Within r2SCAN+rVV10, a Se atom (in HSe; bonded to H, and to Zr of the surface; accepting 2 H bonds from O) of reacted H2Se (split into HSe (on Zr) and H (on O)) on hydroxylated monoclinic ZrO₂ (1̄11) facet with 4.5 μ-OH groups per nm² (coverage 0.75 per nm²) (remark: other products may be lower) is found to have a Se–H bond length of 1.47 Å, a bond length between adsorbate Se and surface Zr of 2.77 Å, a d_min(H···A) for H-bonds accepted from O of 2.27 Å and a perpendicular height above the outermost heavy atom of the adsorbate-free substrate of 1.1 Å.